First-principles data

Within DFT-r2SCAN, ferroelectric KDP (potassium dihydrogen phosphate) is found to have an optical permittivity ε$_{opt}$ of 2.24, a frequency of the lowest Γ-point optical mode of 95 1/cm and a highest Γ-point phonon frequency including LO–TO splitting of 2645 1/cm. Measurements on KH2PO4 (I-42d) find an electronic permittivity of 2.28 (single crystal, at 500 nm, in the basal plane, square of index near 500 nm, not long-wavelength limit).
Within DFT-r2SCAN, ScRbS$_2$ (R-3m) is found to have an optical permittivity ε$_{opt}$ of 5.11, a frequency of the lowest Γ-point optical mode of 87 1/cm, a highest Γ-point phonon frequency including LO–TO splitting of 369 1/cm, a lowest polar transverse optical phonon frequency ω$_{TO}$ of 141 1/cm and a birefringence Δn at zero frequency of 1.19.